Computed values

LiYSiO4 (Pnma, orthorhombic) by HSE06 -> computed direct gap E_g^dir 6.68 eV